compound & symmetry & functional & remark & result \\
\hline
La2Pd15Au2 & R-3m, no. 166 & r²SCAN & - & ratio of the two largest principal plasma energies (smaller/larger) 1; flat-surface solar absorptance 38 %; light transmittance τv of a layer of thickness 10 nm under daylight illumination 24 %; plasmonic figure of merit −ε′/ε″ at 633 nm 0.14; R(633 nm) 56 %; absolute reflectance anisotropy between polarizations at 633 nm 10 points \\
Sr3Ir2O7 & P2/c, no. 13 & time-dependent r²SCAN & - & energy of the dominant peak in the electron energy-loss spectrum from time-dependent DFT 32.3 eV \\
Ba4Zr3O10 & I4/mmm, no. 139 & r²SCAN & - & optical dielectric constant 4.32; frequency of the lowest Γ-point optical mode 56 1/cm; maximum zone-center phonon frequency with LO-TO splitting 696 1/cm \\
BiCrO3 & C2/c, no. 15 & r²SCAN with the gap of HSE06, with independent particles & - & 365 nm k value of the film 0.03; film RI at 365 nm 2.84 \\
(010)-oriented NaHgF3 surface & Pnma, no. 62 & r²SCAN+rVV10 & - & surface energy γ 0.4 J/m^2 \\
Mg2TiIn4 & Cmmm, no. 65 & r²SCAN & - & bulk modulus 57 GPa \\
Sc2Cu2P3 & R-3m, no. 166 & r²SCAN & - & E_form -1.0 eV/atom \\
orthorhombic FeGaO3 & Pna21, no. 33 & r²SCAN+U & without scattering by spins & r2SCAN+U phonon thermal conductivity in the a direction at 300 K from Boltzmann transport theory 6.21 W/mK; κ_lat,b (300 K, BTE, r²SCAN+U) 4.82 W/mK; lattice thermal conductivity along the c axis at 300 K (BTE, r2SCAN+U) 4.70 W/mK; phonon thermal conductivity κph in the direction where it is highest, from the Boltzmann equation with r2SCAN+U at 300 K 6.21 W/mK; κl,avg (300 K, isotopically pure, BTE, r²SCAN+U) 5.29 W/mK \\